Computed values

Q: What does DFT-PBEsol give for the (110) facet of NbNO [I41md] (4.2 Å thick film)?
A: The electron affinity is 4.6 eV.

Task: estimate the DFT-r2SCAN result for the (11-20) surface of CdHgSSe [P3m1] (8.5 Å film).
Answer: electron affinity 4.5 eV

Task: estimate the revPBE+D3 result for a 2D sheet of Al2Ga2Te2SeS (remark: doubtful).
Answer: electron affinity 3.4 eV

Q: What does revPBE+D3 give for the (110) facet of CdTe (13.6 Å thick film)?
A: The electron affinity is 3.6 eV.
In experiments on CdTe (cubic, F-43m), the electron affinity is 4.28 eV.